First-principles data

As-doped 4H-SiC (P6₃mc, 1.0×10²¹ cm⁻³, 2.08% of Si sites substituted), neutral dopant in a periodic supercell, quasi-cubic site with 4 C neighbors, undoped r2SCAN lattice parameters, 3m site symmetry, without SOC; HSE06 on r²SCAN geometries (remark: not checked against measurements; another form is close in energy, and other methods may prefer it); Fermi level above the conduction band edge (undoped host with as many electrons in rigid bands): 0.329 eV; density of states at the Fermi level (undoped host with as many electrons in rigid bands): 6.5e+21 per eV per cm³
Ti at the Σ9 (221)[1-10] symmetric tilt boundary in face-centred cubic Cu, occupying Cu lattice sites, 5.21 solutes per nm²; LAK + Landauer transport (remark: the same calculation in r2SCAN missed its lab check on pure metals' clean boundaries; the solute changed the boundary's structure; may not be converged); specific resistance added to the clean boundary's: 0.321 fΩ m²; specific resistance: 0.576 fΩ m²; mean electron reflection probability: 39.6 %; Landauer conductance per area: 0.6881 ×10¹⁵ S/m²
reaction Ti(N(CH3)2)3Cp(NH)* + H* → Ti(N(CH3)2)2Cp(NH)* + HN(CH3)2* on N/Ti-terminated TiN(100); r²SCAN+rVV10//rev-vdW-DF2 (remark: the same calculation in rev-vdW-DF2 missed its lab check; a lower path, on which other bonds change too, may exist); activation barrier from the separately adsorbed reactants: 0.70 eV
N2(ads) on TaSi2(10-12) with Si termination; optB88-vdW//rev-vdW-DF2 (remark: the same calculation in rev-vdW-DF2 missed its lab check); adsorption energy (negative if bound): -0.39 eV; formation energy (against NH3(g) and H2(g)): 1.16 eV
HCOO* on Co(0001); optB88-vdW//rev-vdW-DF2 (remark: the same calculation in rev-vdW-DF2 missed its lab check); formation energy (against H2O(g), CH4(g) and H2(g)): 0.85 eV
a-Ga-Zn-O (cation ratio Ga:Zn = 1:5), Ga atom (bonded to 4 O at 1.79 to 1.86 Å), pristine structure from quench run 1; LAK on r²SCAN geometries (remark: such values missed their lab check; a learned potential made the glass); quadrupole coupling C_Q of ⁷¹Ga: -6.7 MHz
cleavage of hydrogen from surface-bound RuO3(OH), with RuO4 and H both staying adsorbed, on RuAl(100) terminated by aluminum; rev-vdW-DF2 (remark: this method puts whole depositions too far uphill; the surface itself rearranges); reaction energy (each species adsorbed separately): 0.25 eV
gas-phase reaction Al(iPr-amd)(C2H5)2 → AlH(iPr-amd)(C2H5) + C2H4, iPr-amd: N,N'-diisopropylacetamidinate; transition-state theory on ωB97M-V//PBE0-D3(BJ) with Lindemann falloff (remark: this method missed its lab check on main-group rates); log10 of the rate constant in s⁻¹ (300 °C, in 100 Pa of N2): -7.0
an isolated pair of neutral Si and Cd atoms, lowest electronic state found, relative to the separate atoms; scalar-relativistic r²SCAN (remark: not checked against measurements); interaction energy (0.5 Å apart): 1253.1 eV; interaction energy (0.6 Å apart): 722.8 eV; interaction energy (0.7 Å apart): 446.0 eV; interaction energy (0.8 Å apart): 280.9 eV; interaction energy (0.9 Å apart): 172.4 eV; interaction energy (1 Å apart): 107.1 eV
Be5Hf (P6/mmm), geometry optimized at the r²SCAN level; r²SCAN + Boltzmann transport with a constant relaxation time (remark: this method missed its lab check on Hall coefficients for a constant mean free path); ordinary weak-field Hall coefficient at 295 K (negative if electron-like) (field along a): 6.55 ×10⁻¹⁰ m³/C; ordinary weak-field Hall coefficient at 295 K (negative if electron-like) (field along c): 9.48 ×10⁻¹⁰ m³/C; ordinary weak-field Hall coefficient at 295 K (negative if electron-like) (averaged over directions): 7.53 ×10⁻¹⁰ m³/C
[GeF3(OH)3]²⁻(aq) + HF(aq) ⇌ [GeF4(OH)2]²⁻(aq) + H2O; ωB97M-V/C-PCM//B3LYP-D4 with no outer waters (remark: not checked against measurements, and ωB97M-V/SMD's mean absolute error on binding constants is 8.1 log units); log10 of the equilibrium constant at 25 °C: 10.5
amorphous hydrogenated silicon carbide (a-SiC:H) containing 42 at.% hydrogen (Si40C44H60 model), reaction Si-CH3 + HF → Si-F + CH4 of one molecule with one Si-CH3 bond, at one 1.85 Å bond chosen for a low-lying TS, where the attacked Si has 4 C neighbors and the leaving C has 3 H and 1 Si, at 105°, 111° and 116° to the bond; rev-vdW-DF2 on r²SCAN+rVV10 geometries (remark: not checked against measurements; the glass is a bond-switching model); energy of the molecule beside the bond before it reacts (relative to the free gas and the empty glass): -0.42 eV